a free-standing (100) film of 8 cation layers cut from monoclinic (P21/c) HfO2, bare by one-shot HSE06 on r2SCAN+rVV10 orbitals and geometries (remark: not checked against measurements; the k-mesh can miss a band edge) → mean ionization potential (IP) of the top and bottom surfaces 8.30 eV, electron affinity averaged over both surfaces 2.92 eV, calculated VBM–CBM gap (counting any surface states) 5.4 eV
the first transition state in the aqueous cleavage of the Si-N bond of Si(NH2)3-NHSi(OH)3 (a cluster model of silicon nitride) by water (helped by H3PO4), 3 further explicit waters, etchant at 1 mol/L, associative path; at this point: Si-O forms by B3LYP-D4/C-PCM → distance between the central Si and the leaving N 1.714 Å, magnitude of the imaginary frequency ν‡ 130 1/cm, d(Si–O) of the forming bond 2.407 Å, forming bond–leaving group bond angle 87 degrees
Cu (space group No. 225), H–vacancy complex, H next to 5 Cu, including the vacancy's formation, H taken from H2 gas by RPBE on rescaled r2SCAN geometries (remark: not checked against measurements) → energy of solution ΔE_sol (ZPE not included) 1.31 eV, energy of solution corrected for zero-point vibrations using r2SCAN frequencies 1.32 eV
AlOF in amorphous form, ligand transfer F* + TiCl4 → Cl* + TiFCl3, which hands Cl to a top Al atom (originally bonded to 4 F and 2 O), 1.39 nm² cell by r2SCAN+rVV10 (remark: one site of one small amorphous model; the product has a lower form; the starting site has a lower form) → ZPE(separated products) − ZPE(separated reactants) -0.03 eV
c-In2O3, N_i center, charge 0, spin 1/2, about C1 symmetry, nucleus: In with 5 O at 2.11 to 2.21 Å and 1 N at 2.40 Å, 2.4 Å from the atom with the most spin by r2SCAN on HSE06 geometries (remark: the isotropic part lacks core polarization) → isotropic hyperfine coupling constant a_iso for ¹¹⁵In 210 MHz, ¹¹⁵In anisotropic HF coupling A_aniso (A∥ = A_iso + 2A_aniso) 18.8 MHz
clean amorphous InGaZnO4 surface, etch step CH3F(g) → CH3 (on 1 O) + F (on 1 In and 1 Zn) (CH3F breaking its C-F bond), 1.16 nm² cell by HSE06-D3(BJ)//r2SCAN+rVV10 (remark: not checked against measurements; one patch of a glass that a learned potential made) → activation barrier relative to the adsorbed state 2.00 eV, ΔETS (relative to the separated reactants) 1.26 eV, transition-state energy relative to the final state, ETS − EFS 1.66 eV
dissociative electron attachment to gas-phase SiH3(OCH2CF3) forming OCH2CF3⁻ and SiH3 by CCSD(T)//ωB97X-D3(BJ) (remark: not checked against measurements) → 0 K thermochemical limit for the reaction 2.28 eV
reaction cyclo[CCCHCHCHCH]* → CHCHCHCCCH* on Si-terminated hexagonal MoSi2(10-11) by r2SCAN+rVV10//rev-vdW-DF2 (remark: the same calculation in rev-vdW-DF2 missed its lab check) → Ea from the adsorbed reactant 1.95 eV
a-SiO2 with an OH site density of 4.1 sites/nm², reaction O-H* + Hf(NEtMe)4 → O-Hf(NEtMe)3* + HNEtMe (Hf(NEtMe)4 = tetrakis(ethylmethylamido)hafnium) at a full inhibitor layer of trimethoxy(propyl)silane (bound by Si(nPr)(OMe)3 + H* → SiC5H13O2* + CH4O; 2.8 per nm²), less one molecule per cell,, 1.45 nm² cell by r2SCAN+rVV10 (remark: not checked against measurements; from a constrained structure, not a true saddle; one patch of a glass that a learned potential made; the slab has a lower form) → saddle-point energy relative to the isolated reactants -1.00 eV
aqueous-phase ring-opening Si–O cleavage by HF at the SiF2-O linkage of SiF2O(SiH2O) (a cluster model of strained SiO2), 3 further explicit waters, etchant at 1 mol/L, associative path by r2SCAN-D4/SMD//B3LYP-D4 (remark: this method missed its lab check) → G_rel of the reactant complex (RC) at 25 °C, with the infinitely separated reactants set to zero 29.0 kJ mol⁻¹, relative free energy ΔG of the adduct IM1 at 25 °C (separated reactants taken as zero) -35.8 kJ mol⁻¹, ΔG(isolated reactants → TS2) at 25 °C (Si-F formation and 2 H transfers in TS2) -0.7 kJ mol⁻¹, Gibbs energy ΔG of the 2nd intermediate (addition complex) relative to the infinitely separated reactants at 25 °C -51.2 kJ mol⁻¹, Gibbs free energy of the third intermediate (adduct) relative to the separated reactants at 25 °C -59.3 kJ mol⁻¹, Gibbs energy ΔG of the Si–O bond-breaking transition state TS3 at 25 °C referenced to infinitely separated reactants -49.0 kJ mol⁻¹
zinc-blende InP (space group F-43m), interstitial Al, charge +3, no free-carrier scattering by PBEsol (partly with r2SCAN force constants) + T-matrix and Boltzmann transport (remark: the same calculation in r2SCAN missed its lab check on dopants that give free carriers; the defect's scattering is probably a little low) → critical defect concentration for a 10% drop in κL at 300 K 2.5e+18 per cm³, critical defect concentration for a 50% drop in κL at 300 K 4.4e+19 per cm³
the gas-phase dissociation Mo(Me-amd)2⁻ (rearranged) → Mo(Me-amd)⁻ + Me-amd, Me-amd: N,N'-dimethylacetamidinato by ωB97M-V//ωB97X-D3(BJ) (remark: not checked against measurements; a ground state's spin is unsure; the ion is at best metastable) → ΔE_diss(0 K) 3.56 eV
SiHCl3 on the Si-terminated (111) surface of CoSi2 by rev-vdW-DF2 (remark: this method missed its lab check) → adsorption energy (negative values indicate binding) -0.39 eV, formation energy (gas-phase references: HCl, SiH4, H2) -2.81 eV
S-site As in free-standing 1T-ZrS2 single layer by HSE06 (remark: a further charge may be stable) → maximum stable charge state 2 e, most negative thermodynamically stable charge -1 e
Si–O bond-breaking reaction of Si(OH)F2-OSiH3 (SiO2 cluster model) in water with NH2OH as the O-nucleophile, 3 further explicit waters, etchant at 1 mol/L, associative path by LC-ωPBE-D3(BJ)/SMD//B3LYP-D4 (remark: this method missed its lab check) → Gibbs free energy of the third intermediate (adduct) relative to the separated reactants at 25 °C 44.0 kJ mol⁻¹, G(TS4) − G(separated reactants) for Si-O cleavage at 25 °C 48.5 kJ mol⁻¹, ΔG of the product complex vs. separated reactants (25 °C) 8.5 kJ mol⁻¹
Ge-H cleavage reaction between the OH⁻ anion and SiGe in aqueous media (cluster model: GeH2(SiH3)-H), 3 further explicit waters, etchant at 1 mol/L, direct path with no adduct by PBE0-D3(BJ)/SMD//B3LYP-D4 (remark: this method missed its lab check; the change with temperature is unreliable; ωB97M-V's barriers for Ge and SiGe are far above those from measured etch rates) → log10 k (Eyring, per bond, k in s⁻¹, 80 °C, 1 M etchant) -6.5